* NbWMo (P3m1, #156): rSCAN DOS within ~0.2 eV of E_F 0.470 states/eV per atom, average band velocity magnitude at E_F 8.027 10⁵ m/s
* FePt₂Ni (P4/mmm, #123): PBE DOS within ~0.2 eV of E_F 0.804 states/eV per atom, average band velocity magnitude at E_F 3.355 10⁵ m/s, DOS spin polarization near E_F -53.22 %, largest local spin magnetic moment μ_spin 3.258 Bohr magnetons
* Ni₂TlS₂ (I4/mmm, #139): PBEsol DOS within ~0.2 eV of E_F 0.877 states/eV per atom
* NaCl-type VH: r2SCAN DOS within ~0.2 eV of E_F 0.775 states/eV per atom, average band velocity magnitude at E_F 2.806 10⁵ m/s
* Ag2CuSn (Pmm2), +3% biaxial strain in the (010) plane, other dimensions held: PBE DOS within ~0.2 eV of E_F 0.297 states/eV per atom, avg. in-plane stress (+ = tension) 4.690 GPa
* Hg₃Sb₂ (Pn3̄m, #224): r2SCAN DOS within ~0.2 eV of E_F 0.383 states/eV per atom
* SnBiF (P-6m2): rVV10 DOS within ~0.2 eV of E_F 0.500 states/eV per atom, average band velocity magnitude at E_F 7.035 10⁵ m/s
* CaF2-type CoSi₂: r2SCAN+rVV10 DOS within ~0.2 eV of E_F 0.318 states/eV per atom, average band velocity magnitude at E_F 7.987 10⁵ m/s
* Hf₄Zr₃Mn (Pmm2, #25): BLYP DOS within ~0.2 eV of E_F 1.004 states/eV per atom, DOS spin polarization near E_F 6.92 %, largest local spin magnetic moment μ_spin 3.291 Bohr magnetons
* CaCu5-type LaNi₅, +0.8% biaxial strain in the (0001) plane: PW91 DOS within ~0.2 eV of E_F 0.966 states/eV per atom, DOS spin polarization near E_F -33.06 %, largest local spin magnetic moment μ_spin 0.333 Bohr magnetons
* TaNb₂C₃ (Immm, #71): PBE DOS within ~0.2 eV of E_F 0.337 states/eV per atom
* MoPd₂NiGe₂ (P4̄m2, #115), -2.4% biaxial strain in the (100) plane: SCAN (remark: doubtful: the cells may differ in a second way, such as a distortion that only some of them made, so their differences needn't come from the stated change) DOS within ~0.2 eV of E_F 0.974 states/eV per atom